At the revPBE level, fcc platinum shows a bulk modulus B0 of 232 GPa. In experiments on Pt (Fm-3m), the bulk modulus is 278 GPa (compressibility).
At the r²SCAN level, ferberite (iron tungstate) [P2/c] (magnetic moments reversed on every other (001) plane) (remark: doubtful: it includes the strain energy of another functional's geometry) shows an energy difference E − E(FM start) of -18.75 meV per Fe atom.
At the PBE level, Y3Fe3Ge2Si [P63/mmc] shows a largest atomic spin magnetic moment of 1.990 μB.
According to PET-OMat-S (machine-learned potential), PtNiGeSi [Pmn21] (-1.2% biaxial strain in the (001) plane) has an average volume per atom of 14.4 Å³ per atom.